Calculated properties

GaAs, Co interstitial defect (Co<sub>i</sub>); r²SCAN; nearest-neighbour Co–Ga distance, charge state +1 2.52 Å